Simulation summary

Crystal, Space group, Functional, Result
Sr2Ca2P2O, I4/mmm, diffusion Monte Carlo on cohesion (with LDA's fixed nodes), cohesive energy by diffusion Monte Carlo 4.22 eV per atom
GeSi2S6, C2/c, DFT (r2SCAN), density 2.59 g/cm³; energy above competing phases 64 meV/atom; cohesive energy 4.01 eV/atom
Mg2Pt3O8, R-3m, DFT (r2SCAN), shear modulus 43 GPa; Young's modulus 119 GPa
TlMnF4, C2/c, r2SCAN+U, density 6.14 g/cm³; energy above competing phases -30 meV/atom
Y2MgSe4, Fd-3m, DFT (r2SCAN), bulk modulus 56 GPa
Ca4NH5, R-3m, hybrid DFT (HSE06), calculated least direct gap 3.07 eV
BaBi2O4, C2/m, DFT (r2SCAN), formation energy -1.83 eV/atom
Mg2V2O7, C2/c, DFT (r2SCAN), shear modulus 35 GPa; Young's modulus 88 GPa